DFT results

ordered Ge0.25Si0.75 in R3m, no. 160, (0001) in-plane biaxial strain of -1.6% by vdW-DF3-opt1 → cell volume per atom 20.3 A^3/atom
Ta2ZrMoSi2 in Fmm2, no. 42 by vdW-DF-cx → theoretical electronic band gap 0.00 eV
BaGa2Se4 in I4/m by MACE-MPA-0 (machine-learned potential) → Voigt–Reuss–Hill shear modulus 6.64 GPa, Hill-averaged Young's modulus 17.91 GPa, c11 34.25 GPa, c12 14.31 GPa, c13 5.61 GPa, c33 60.21 GPa
Zn2CaPBr3 in Pm, no. 6 by PBEsol → lowest optical phonon frequency at Γ (imaginary shown as negative) 39.72 1/cm, average electronic part of the relative permittivity 5.123, polarization-averaged long-wavelength refractive index 2.264